Simulation summary

* Ru₂GaP [No. 4], (100) slab, 4.8 Å thick: DFT (PBE) γ_surf 1.3 J/m²